Simulation summary

Calculations on Cd2PbGeP4 (I-4) with HSE yield a ΔE_mix vs. I-42d CdGeP2 and I-42d CdPbP2 of 4.004 meV/atom.

With r²SCAN+rVV10, we obtain for the (110) surface of Cs2Ni3S4 (Fmmm) (10.1 Å film) (remark: doubtful: it includes the strain energy of another functional's geometry) a specific surface energy of 0.89 J m-2.

With HSE, we obtain for Ga3AlBAs5 (Cm) a V/N of 20.8 Å3/atom.

Calculations on a neutral missing Sb atom in yttrium gallium antimonide (Y6GaSb2) (P31m, No. 157) (27 atoms per supercell) with r²SCAN yield an electronic density of states near the Fermi level (within about 0.4 eV) of 1.222 states/eV per atom.

With PET-OMat-S (machine-learned potential), we obtain for a Sn-for-Si substitution in chromium manganese iridium silicide (CrMnIrSi) (F-43m, No. 216) (1 of 8 replaced) a substitutional energy of 1.79 eV.

Calculations on Hf2CuZn6 intermetallic (P-3m1, No. 164) with r²SCAN yield an electronic density of states near the Fermi level (within about 0.2 eV) of 0.572 states/eV per atom.

Calculations on a neutral Al antisite on the Pt site in PtNi3Al4 intermetallic (I4/mmm, No. 139) (32 atoms per supercell) with optB88-vdW yield an electronic density of states near the Fermi level (within about 0.4 eV) of 0.383 states/eV per atom.

Calculations on a Cu-for-Si substitution in Fe3Si (triiron silicide) (Fm-3m, No. 225) (with 25% copper) with optB86b-vdW yield an electronic density of states near the Fermi level (within about 0.4 eV) of 0.992 states/eV per atom, a spin polarization near the Fermi level of -2.08 %, a net spin magnetization integrated over the cell of 21.54 Bohr magnetons and a highest spin moment of any atom of 2.414 Bohr magnetons.